Calculated properties

Calculations on a neutral Zn monovacancy (V_Zn) (site 1 of 3) in trigonal Zn3Cd2MgSe6 (space group P3m1) (36 atoms per supercell) with DFT (PBEsol) yield a theoretical maximum bandgap in the neighbourhood of the Fermi energy of 0.859 eV and a theoretical HOMO-LUMO gap of 0.000 eV.
Calculations on a substitutional Ag impurity at the Au site (Ag_Au) (next to 6 Bi and 2 Cu) in trigonal Bi3Sn3Cu4Au2 (space group P3m1) (sublattice concentration 1/6) with DFT (r2SCAN) yield a lattice parameter a of 4.337 Å, a c-axis length of 15.79 Å, an average bond length at the dopant site (8 nearest neighbors) of 2.900 Å and a change in cell volume per atom of -0.033 %.
Calculations on the (11-20) face of rhombohedral AuMn2N (space group R-3m) (7.2 Å thick layer) with WC yield a WF of 4.21 eV.
Calculations on the (100) face of tetragonal Ni3Mn (space group I4/mmm) (3.5 Å thick layer) with PET-OMat-S (machine-learned potential) yield a surface energy σ of 2.25 J m-2.
With SevenNet-0 (machine-learned potential), we obtain for monoclinic PtPdFe2Te8 (space group C2/m) a mean atomic volume of 24.4 Å^3/atom.
Calculations on the (101) face of tetragonal Zn2La3 (space group I4/mmm) (7.3 Å thick layer) with DFT (PBEsol) yield a theoretical energy gap of 0.00 eV.
With WC, we obtain for the (100) face of monoclinic Al6Ti (space group C2/m) (14.2 Å thick layer) (remark: doubtful: it includes the strain energy of another functional's geometry) a surface energy σ of 1.08 J m-2.
With hybrid DFT (HSE06), we obtain for a neutral In monovacancy (V_In) in hexagonal In3Y10Te3 (space group P-62m) (vs. pure elements, 32 atoms/cell) (remark: doubtful: it includes the strain energy of another functional's geometry) a ΔEf of 3.12 eV.
Calculations on monoclinic B24C5As (space group Cm) (two widely spaced dopants) with hybrid DFT (HSE06) (remark: doubtful: it includes the strain energy of another functional's geometry) yield an energy change ΔE on forming the pair from isolated defects of -0.532 eV.
Calculations on a neutral Se monovacancy (V_Se) in a sheet of ordered InSe0.5S0.5 (32 atoms per supercell) with hybrid DFT (HSE06) (remark: doubtful) yield an electron affinity (EA) of 4.38 eV.
Calculations on a two-dimensional crystal of monoclinic MoSnS3Se (space group C2/m) (2-layer-thick film) with r²SCAN+rVV10 yield a cleaving energy of 0.35 J m-2.
With BEEF-vdW, we obtain for the (010) face of orthorhombic Al5CuPtSr (space group Imm2) (18.2 Å thick layer) (remark: doubtful: it includes the strain energy of another functional's geometry) a surface energy σ of 1.22 J m-2.
With hybrid DFT (HSE06), we obtain for the (110) face of cubic SnInCu (space group F-43m) (8.9 Å thick layer) (remark: doubtful: it includes the strain energy of another functional's geometry) a surface energy σ of 0.57 J m-2.
Calculations on the (001) surface of PtCu8 (space group I4/mmm) (3.6 Å film) with DFT (r2SCAN) yield a mean NN distance of 2.464 Å, a distance between the top and bottom atomic planes of the slab of 1.756 Å and a minimum distance between any two atoms of 2.451 Å.
Calculations on the (100) face of tetragonal ordered In0.5Ga0.5As (space group P-4m2) (14.5 Å thick layer) with AM05 (remark: doubtful: it includes the strain energy of another functional's geometry) yield a surface energy σ of 0.54 J m-2.
Calculations on a neutral Se monovacancy (V_Se) (3-fold site) in tetragonal MnTi4Se8 (space group I-4m2) (26 atoms per supercell) with hybrid DFT (HSE06) yield a density of states N(E) averaged over approximately EF ± 0.4 eV of 0.047 states/eV per atom, a spin polarization P close to the Fermi level of 72.13 %, a total spin magnetic moment of the cell of 16 μB and a highest spin magnetic moment among all atomic sites of 4.364 μB.